Calculated properties

At the a collision-limit estimate on PBE0-D3(BJ) level, the gas-phase reaction SiF3(NEtMe) → SiF3 + NEtMe (remark: not checked against measurements) shows an upper-bound log10 k(p→∞) at 200 °C, with k in s⁻¹ of -26.6, an upper-bound log10 k(p→∞) at 300 °C, with k in s⁻¹ of -18.6 and an upper-bound log10 k(p→∞) at 400 °C, with k in s⁻¹ of -12.9.
At the a collision-limit estimate on CCSD(T)//PBE0-D3(BJ) level, the gas-phase reaction Sc(NH2)3 → Sc(NH2)2 + NH2 (remark: not checked against measurements) shows an upper-bound log10 k(p→∞) at 200 °C, with k in s⁻¹ of -29.1, an upper-bound log10 k(p→∞) at 300 °C, with k in s⁻¹ of -20.9 and an upper-bound log10 k(p→∞) at 400 °C, with k in s⁻¹ of -15.1.
According to a collision-limit estimate on ωB97M(2)//PBE0-D3(BJ), the gas-phase reaction [InH2(OMe)]2 → 2 InH2(OMe) (remark: not checked against measurements) has an upper-bound log10 k(p→∞) at 200 °C, with k in s⁻¹ of -4.1, an upper-bound log10 k(p→∞) at 300 °C, with k in s⁻¹ of 0.0 and an upper-bound log10 k(p→∞) at 400 °C, with k in s⁻¹ of 2.8.
According to a collision-limit estimate on ωB97M(2)//PBE0-D3(BJ), the gas-phase reaction AlCl2(hmds) → AlCl2 + hmds (hmds: bis(trimethylsilyl)amido) (remark: not checked against measurements) has an upper-bound log10 k(p→∞) at 200 °C, with k in s⁻¹ of -31.9, an upper-bound log10 k(p→∞) at 300 °C, with k in s⁻¹ of -22.7 and an upper-bound log10 k(p→∞) at 400 °C, with k in s⁻¹ of -16.3.
At the a collision-limit estimate on PBE0-D3(BJ) level, the gas-phase reaction [Ga(OSiMe3)3]2 → 2 Ga(OSiMe3)3 (remark: not checked against measurements) shows an upper-bound log10 k(p→∞) at 200 °C, with k in s⁻¹ of -5.2, an upper-bound log10 k(p→∞) at 300 °C, with k in s⁻¹ of -0.5 and an upper-bound log10 k(p→∞) at 400 °C, with k in s⁻¹ of 2.9.
At the a collision-limit estimate on CCSD(T)//PBE0-D3(BJ) level, the gas-phase reaction Rh(MeCp)(C4H6) → Rh(MeCp) + butadiene (C4H6: butadiene) (remark: not checked against measurements) shows an upper-bound log10 k(p→∞) at 200 °C, with k in s⁻¹ of -18.4, an upper-bound log10 k(p→∞) at 300 °C, with k in s⁻¹ of -11.6 and an upper-bound log10 k(p→∞) at 400 °C, with k in s⁻¹ of -6.8.
At the a collision-limit estimate on PBE0-D3(BJ) level, the gas-phase reaction [LiBr]2 → 2 LiBr (remark: not checked against measurements) shows an upper-bound log10 k(p→∞) at 200 °C, with k in s⁻¹ of -6.1, an upper-bound log10 k(p→∞) at 300 °C, with k in s⁻¹ of -2.2 and an upper-bound log10 k(p→∞) at 400 °C, with k in s⁻¹ of 0.5.
At the a collision-limit estimate on PBE0-D3(BJ) level, the gas-phase reaction SeH(nPr) → SeH + nPr (remark: not checked against measurements) shows an upper-bound log10 k(p→∞) at 200 °C, with k in s⁻¹ of -10.5, an upper-bound log10 k(p→∞) at 300 °C, with k in s⁻¹ of -5.5 and an upper-bound log10 k(p→∞) at 400 °C, with k in s⁻¹ of -2.0.
At the a collision-limit estimate on ωB97M(2)//PBE0-D3(BJ) level, the gas-phase reaction Pb(NEt2)2 → Pb(NEt2) + NEt2 (remark: not checked against measurements) shows an upper-bound log10 k(p→∞) at 200 °C, with k in s⁻¹ of -0.9, an upper-bound log10 k(p→∞) at 300 °C, with k in s⁻¹ of 2.8 and an upper-bound log10 k(p→∞) at 400 °C, with k in s⁻¹ of 5.4.
At the a collision-limit estimate on ωB97M(2)//PBE0-D3(BJ) level, the gas-phase reaction Ti(OH)(OMe)3 → Ti(OH)(OMe)2 + OMe (remark: not checked against measurements) shows an upper-bound log10 k(p→∞) at 200 °C, with k in s⁻¹ of -23.9, an upper-bound log10 k(p→∞) at 300 °C, with k in s⁻¹ of -16.3 and an upper-bound log10 k(p→∞) at 400 °C, with k in s⁻¹ of -11.0.
According to a collision-limit estimate on PBE0-D3(BJ), the gas-phase reaction [Ga(NMe2)3]2 → 2 Ga(NMe2)3 (remark: not checked against measurements) has an upper-bound log10 k(p→∞) at 200 °C, with k in s⁻¹ of 3.3, an upper-bound log10 k(p→∞) at 300 °C, with k in s⁻¹ of 6.3 and an upper-bound log10 k(p→∞) at 400 °C, with k in s⁻¹ of 8.3.
At the a collision-limit estimate on PBE0-D3(BJ) level, the gas-phase reaction SiF3(Me-amd) → SiF2(Me-amd) + F (Me-amd: N,N'-dimethylacetamidinato) (remark: not checked against measurements) shows an upper-bound log10 k(p→∞) at 200 °C, with k in s⁻¹ of -53.1, an upper-bound log10 k(p→∞) at 300 °C, with k in s⁻¹ of -40.7 and an upper-bound log10 k(p→∞) at 400 °C, with k in s⁻¹ of -32.0.
At the a collision-limit estimate on r2SCAN-D4//PBE0-D3(BJ) level, the gas-phase reaction Co(CO)2(NO)(CNMe) → Co(CO)(NO)(CNMe) + CO (CNMe: methyl isocyanide) (remark: not checked against measurements; the functionals disagree widely; the program warned about an electronic state) shows an upper-bound log10 k(p→∞) at 200 °C, with k in s⁻¹ of -2.3, an upper-bound log10 k(p→∞) at 300 °C, with k in s⁻¹ of 1.3 and an upper-bound log10 k(p→∞) at 400 °C, with k in s⁻¹ of 3.9.
According to a collision-limit estimate on PBE0-D3(BJ), the gas-phase reaction BCl2(acac) → BCl2 + acac (acac: acetylacetonato) (remark: not checked against measurements) has an upper-bound log10 k(p→∞) at 200 °C, with k in s⁻¹ of -39.5, an upper-bound log10 k(p→∞) at 300 °C, with k in s⁻¹ of -28.9 and an upper-bound log10 k(p→∞) at 400 °C, with k in s⁻¹ of -21.5.
According to a collision-limit estimate on r2SCAN-D4//PBE0-D3(BJ), the gas-phase reaction Ta(NtBu)(NH2)3 → Ta(NtBu)(NH2)2 + NH2 (remark: not checked against measurements) has an upper-bound log10 k(p→∞) at 200 °C, with k in s⁻¹ of -26.4, an upper-bound log10 k(p→∞) at 300 °C, with k in s⁻¹ of -18.5 and an upper-bound log10 k(p→∞) at 400 °C, with k in s⁻¹ of -13.0.
According to a collision-limit estimate on ωB97M-V//PBE0-D3(BJ), the gas-phase reaction La(NCO)3 → La(NCO)2 + NCO (remark: not checked against measurements) has an upper-bound log10 k(p→∞) at 200 °C, with k in s⁻¹ of -38.1, an upper-bound log10 k(p→∞) at 300 °C, with k in s⁻¹ of -28.2 and an upper-bound log10 k(p→∞) at 400 °C, with k in s⁻¹ of -21.3.